According to r2SCAN-D4//ωB97X-D3(BJ), gaseous Mo(HCOO)CpCl2 (remark: the singlet is spin-contaminated, so the true gap may be twice this) has an E(singlet) − E(triplet) of 32.3 kJ mol⁻¹.
At the PBE0-D3(BJ)//ωB97X-V level, gaseous RuH(OH)Cl4 (remark: the singlet is spin-contaminated, so the true gap may be twice this; a structure keeps a stray imaginary mode; spin-contaminated; a species has a lower, rearranged form) shows an E(singlet) − E(triplet) of 14.6 kJ mol⁻¹.